DFT results

InGa4P3Sb2 (R3m) by DFT (PBEsol) => volume per atom 24.4 Å³ per atom